Q: What does harmonic transition-state theory on optB88-vdW//rev-vdW-DF2 give for splitting of chemisorbed CH₃CH₂CH₂CH into adsorbed CH₃CH₂CH₂C and a hydrogen adatom on Al-terminated θ-CuAl₂(001) (remark: the same calculation in rev-vdW-DF2 missed its lab check on barriers; the surface itself rearranges)?
A: The log₁₀ of the forward rate constant k_f (s⁻¹) at 200 °C is 0.6, the log₁₀ of the forward rate constant k_f (s⁻¹) at 300 °C is 2.8, the log₁₀ of the forward rate constant k_f (s⁻¹) at 400 °C is 4.4 and the log10(k_rev/s⁻¹) at 300 °C, per site at unit coverages is 4.3.

Q: What does harmonic transition-state theory on RPBE//rev-vdW-DF2 give for Al(N(CH₃)₂)(CH₃O)* → Al(N(CH₃)₂)* + CH₃O* on the Al-terminated Al₃Ta(110) surface?
A: The log₁₀ of the forward rate constant k_f (s⁻¹) at 200 °C is 5.1, the log₁₀ of the forward rate constant k_f (s⁻¹) at 300 °C is 6.4, the log₁₀ of the forward rate constant k_f (s⁻¹) at 400 °C is 7.2 and the log10(k_rev/s⁻¹) at 300 °C, per site at unit coverages is 11.4.

Q: What does harmonic transition-state theory on RPBE//rev-vdW-DF2 give for the reaction CH3CHC(O)CHCCHCHC* → CH3CHC(O)CHC* + CHCHC* on Ru(0001)?
A: The log₁₀ of the forward rate constant k_f (s⁻¹) at 200 °C is 2.5, the log₁₀ of the forward rate constant k_f (s⁻¹) at 300 °C is 4.4, the log₁₀ of the forward rate constant k_f (s⁻¹) at 400 °C is 5.7 and the log10(k_rev/s⁻¹) at 300 °C, per site at unit coverages is 5.3.

Q: What does harmonic transition-state theory on r2SCAN+rVV10//rev-vdW-DF2 give for decomposition of adsorbed Mo(PF)F to adsorbed MoF and adsorbed PF on the Mo(110) surface (remark: the same calculation in rev-vdW-DF2 missed its lab check on barriers)?
A: The log₁₀ of the forward rate constant k_f (s⁻¹) at 200 °C is 3.0, the log₁₀ of the forward rate constant k_f (s⁻¹) at 300 °C is 4.8, the log₁₀ of the forward rate constant k_f (s⁻¹) at 400 °C is 6.0 and the log10(k_rev/s⁻¹) at 300 °C, per site at unit coverages is 5.4.

Task: estimate the harmonic transition-state theory on RPBE//rev-vdW-DF2 result for the loss of PF₃* from Pt(PF₃)* to leave Pt* on the Si-terminated (011) facet of PtSi (axes chosen so that b < a < c).
Answer: log₁₀ of the forward rate constant k_f (s⁻¹) at 200 °C -8.3, log₁₀ of the forward rate constant k_f (s⁻¹) at 300 °C -4.5, log₁₀ of the forward rate constant k_f (s⁻¹) at 400 °C -1.9 and log10(k_rev/s⁻¹) at 300 °C, per site at unit coverages 13.1

Q: What does harmonic transition-state theory on optB88-vdW//rev-vdW-DF2 give for the reaction Ni(CH3NC(CH3)NCH2)* → Ni* + CH3NC(CH3)NCH2* on Ni/Si-terminated NiSi(111) (remark: the same calculation in rev-vdW-DF2 missed its lab check on barriers; the saddle has no imaginary mode on a rigid slab)?
A: The log₁₀ of the forward rate constant k_f (s⁻¹) at 200 °C is 2.5, the log₁₀ of the forward rate constant k_f (s⁻¹) at 300 °C is 4.1, the log₁₀ of the forward rate constant k_f (s⁻¹) at 400 °C is 5.3 and the log10(k_rev/s⁻¹) at 300 °C, per site at unit coverages is 6.7.

Task: estimate the harmonic transition-state theory on rev-vdW-DF2 result for CH₃CH₂CH₂(ads) → CH₃CH₂CH(ads) + H(ads) on Al₃Sc(111) with mixed Al/Sc termination (remark: this method missed its lab check on barriers).
Answer: log₁₀ of the forward rate constant k_f (s⁻¹) at 200 °C 4.6, log₁₀ of the forward rate constant k_f (s⁻¹) at 300 °C 6.0, log₁₀ of the forward rate constant k_f (s⁻¹) at 400 °C 7.1 and log10(k_rev/s⁻¹) at 300 °C, per site at unit coverages 2.2

Task: estimate the harmonic transition-state theory on r2SCAN+rVV10//rev-vdW-DF2 result for the reaction CoH(PF3)* → Co(PF3)* + H* on Si-terminated CoSi2(111) (remark: the same calculation in rev-vdW-DF2 missed its lab check on barriers).
Answer: log₁₀ of the forward rate constant k_f (s⁻¹) at 200 °C 11.5, log₁₀ of the forward rate constant k_f (s⁻¹) at 300 °C 11.8, log₁₀ of the forward rate constant k_f (s⁻¹) at 400 °C 12.1 and log10(k_rev/s⁻¹) at 300 °C, per site at unit coverages 10.3